| formula | case | theory | remark | IP_vert [eV] | IP_ad [eV] | electron affinity at the fixed neutral geometry [eV] | electron affinity (adiabatic) [eV] | anion vertical electron detachment energy (VEDE) [eV] |
|---|---|---|---|---|---|---|---|---|
| gaseous ReO2Cl3 | name: trichlorodioxorhenium | ωB97M-V//ωB97X-D3(BJ) | not checked against measurements | 11.08 | 10.44 | 3.62 | 4.03 | 4.42 |